First-principles data

formula & case & functional & remark & result \\
\hline
initially bare amorphous InGaZnO4, then modified (added HF: 7.7 per nm²) & recoil ejection of InF from the surface, kick along the outward normal to the group InF as a whole, which has 3 In-O and 2 In-F bonds to the surface and whose In lies 1.80 Å below the highest atom, 1.16 nm² cell at 0 K, one trajectory after a recoil of 8.361 eV, the departing fragment being the kicked atoms with any ligands that hung on them, less any that have broken away & r²SCAN molecular dynamics & may be off, as the trajectory didn't conserve energy well; a learned potential made the glass & normal kinetic energy of the departing fragment at 14.8 fs 7.32 eV; normal kinetic energy of the departing fragment at 32.8 fs 5.01 eV; normal kinetic energy of the departing fragment at 53.8 fs 2.62 eV; normal kinetic energy of the departing fragment at 83.8 fs 1.65 eV; normal kinetic energy of the departing fragment at 122.8 fs 0.58 eV; normal kinetic energy of the departing fragment at 181.3 fs 0.54 eV \\
(-111) surface of monoclinic ZrO2, originally clean, then Cl-substituted (O replaced by 2 Cl, 3.0 per nm²) & recoil ejection of Zr from the surface, kick along the outward normal to the Zr atom, which has 4 Zr-O and 2 Zr-Cl bonds to the surface and lies 2.35 Å below the highest atom, 1.33 nm² cell at 0 K, one trajectory after a recoil of 20.5 eV, the departing fragment being the kicked atoms with any ligands that hung on them, less any that have broken away & r²SCAN molecular dynamics & may be off, as the trajectory didn't conserve energy well & normal kinetic energy of the departing fragment at 112.32 fs 0.28 eV; normal kinetic energy of the departing fragment at 172.08 fs 0.56 eV; normal kinetic energy of the departing fragment at 208.84 fs 1.16 eV; normal kinetic energy of the departing fragment at 244.15 fs 0.79 eV; normal kinetic energy of the departing fragment at 285.1 fs 0.80 eV \\
hydroxylated monoclinic HfO2(001), with 7.6 bridging OH per nm², then modified (OH replaced by F: 5.7 per nm²) & recoil ejection of Hf from the surface, kick along the outward normal to the Hf atom, which has 4 Hf-O and 2 Hf-F bonds to the surface and lies 1.16 Å below the highest atom, 1.06 nm² cell at 0 K, one trajectory after a recoil of 21.52 eV, the departing fragment being the kicked atoms with any ligands that hung on them, less any that have broken away & r²SCAN molecular dynamics & may be off, as the trajectory didn't conserve energy well & normal kinetic energy of the departing fragment at 110.8 fs 3.58 eV; normal kinetic energy of the departing fragment at 136.04 fs 3.13 eV; normal kinetic energy of the departing fragment at 166 fs 2.95 eV; normal kinetic energy of the departing fragment at 191.5 fs 3.24 eV; normal kinetic energy of the departing fragment at 221.5 fs 2.49 eV; normal kinetic energy of the departing fragment at 253 fs 2.18 eV \\
beta-Si3N4(0001) covered with 6.0 NH2 and 6.0 NH per square nanometre, then with 0.7 HF per square nanometre added & recoil ejection of SiF(NH2) from the surface, E_recoil = 13.35 eV applied to SiF(NH2) as a whole along the outward surface normal, 2 Si-N surface bonds, Si 1.57 Å below the topmost atom, 1.50 nm² cell, 0 K, single trajectory, desorbing fragment = kicked atoms and any ligands dragged along, minus those lost & r²SCAN molecular dynamics & may be off, as the trajectory didn't conserve energy well & normal kinetic energy of the departing fragment at 184.28 fs 0.43 eV; normal kinetic energy of the departing fragment at 237.38 fs 0.15 eV \\